OH-terminated amorphous SiO$_2$ (4.1 OH nm⁻²), reaction O-H* + AlEt3 → O-AlEt2* + C2H6 (AlEt3 = triethylaluminium) at a full inhibitor layer of (dimethylamino)trimethylsilane (bound by SiMe3(NMe2) + H* → SiC3H9* + C2H7N; 2.8 per nm²), less one molecule per cell,, cell footprint 1.45 nm²; r²SCAN+rVV10 (remark: one patch of a glass that a learned potential made; the slab has a lower form); transition-state H–C distance (reacting atoms) 1.64 Å; shorter of the two reacting Al-O distances at the TS 1.97 Å; longer reacting Al–O bond distance at the saddle point 2.94 Å; transition-state O–H distance (reacting atoms) 1.09 Å; transition-state Al–C distance (reacting atoms) 2.11 Å